DFT results

DFT (PBEsol) run on Ba₂Ta₂O₇ (Fd3̄m, No. 227) finished: hole effective mass (harmonic mean over directions) = 0.981 mₑ
r2SCAN meta-GGA run on HfZrO₄ (R3̄m, No. 166), in the HfTiO₄ lattice finished: hole effective mass (harmonic mean over directions) = 0.695 mₑ
mBJ run on KNaH₄N₂ (Pm, No. 6) (remark: doubtful) finished: hole effective mass (harmonic mean over directions) = 4.088 mₑ
GLLB-SC run on Sn5O6 (P21/c) finished: hole effective mass (harmonic mean over directions) = 0.857 mₑ
DFT (PBEsol) run on anticotunnite Na₂S finished: hole effective mass (harmonic mean over directions) = 0.717 mₑ
DFT (PBE) run on Sc₃InN₄ (Cmmm, No. 65), -1.2% isotropic strain within the (001) plane finished: hole effective mass (harmonic mean over directions) = 0.409 mₑ, total energy per atom referenced to zero strain = 4.797 meV per atom, average in-plane stress (tensile positive) = -5.249 GPa
DFT-LDA run on CdTiO₃ (Imma, No. 74), in the ZnTiO₃ lattice finished: hole effective mass (harmonic mean over directions) = 1.584 mₑ
optB88-vdW run on cubic perovskite BiGaO₃ (remark: doubtful) finished: hole effective mass (harmonic mean over directions) = 1.450 mₑ
mBJ run on Li₂TeO₃ (Cc, No. 9) (remark: doubtful) finished: hole effective mass (harmonic mean over directions) = 2.401 mₑ
WC run on Ba₂SrTi₃O₉ (Pm, No. 6), +1.2% isotropic strain within the (001) plane (remark: doubtful) finished: hole effective mass (harmonic mean over directions) = 1.176 mₑ
r2SCAN meta-GGA run on TiGeSiO₆ (P2, No. 3), -1% isotropic strain within the (001) plane (remark: doubtful) finished: hole effective mass (harmonic mean over directions) = 2.644 mₑ
r2SCAN meta-GGA run on SnSi2O6 (C222) finished: hole effective mass (harmonic mean over directions) = 1.954 mₑ